DFT results

| compound | space group | functional | density of states within about 0.2 eV of the Fermi level [states/eV per atom] |
|---|---|---|---|
| In4NAs2Sb | Pmm2 | AM05 | 0.138 |